{"compound": "CoRh4Pt", "space_group": "P4/mmm", "method": "r²SCAN with spin–orbit coupling", "magnetocrystalline anisotropy K [MJ/m³]": 0.19, "MAE [meV per magnetic atom]": 0.095}